{"formula": "Zr5NbC6", "sg": "C2/m, monoclinic", "xc": "PET-OMat-S (machine-learned potential)", "bulk modulus B0 [GPa]": 231}
{"formula": "Y2GeCl2", "sg": "R-3m, rhombohedral", "xc": "SevenNet-0+D3(BJ) (machine-learned potential)", "bulk modulus B0 [GPa]": 38}